Calculated properties

## oxygen vacancy near the a-ZrO2/a-Al2O3 interface, 0.1 Å deep in a-Al2O3, measured from interface 1
TASK results
remark: one site in one model; the same calculation in HSE06 missed its lab check
(0/-1) charge transition level above the VBM of amorphous ZrO2: 4.33 eV

## near-interfacial O_i defect in an a-ZrO2/a-SiO2 stack, 0.6 Å from interface 1 in a-ZrO2, bonded to 2 O for q = +2 and to 2 Si + 1 Zr for q = -2
r2SCAN results
remark: one site in one model; a metastable level in HSE06; includes a wider rearrangement of the stack; the defect moves or rebonds away from this site; not converged with the cell's size; its depth differs with its charge; the same calculation in HSE06 missed its lab check
(0/-1) charge transition level above the VBM of amorphous ZrO2: 1.30 eV